DFT results

Task: estimate the r2SCAN+rVV10 result for AlAuS2 (010) (space group P2/c) (7.1 Å film).
Answer: E_vac − E_CBM 3.7 eV